Computed values

We ran r²SCAN on ScGa3Al4N8 (space group P3m1) and found that its lowest zone-centre optic mode frequency (negative when imaginary) is 58.32 cm-1, its orientation-averaged phonon thermal conductivity at 300 K is 95.09 W/(m K), its 300 K lattice thermal conductivity (LTC) transverse to the c axis is 122.8 W/(m K), its lattice contribution to the c-axis thermal conductivity at 300 K is 39.77 W/(m K) and its isotropic average of the lattice thermal conductivity tensor at 300 K in the absence of isotopic disorder is 99.66 W/(m K). When Nb2Fe (space group P-3m1) (on the lattice of Nb2Ru) is calculated with r²SCAN, the lowest zone-centre optic mode frequency (negative when imaginary) is 141.6 cm-1.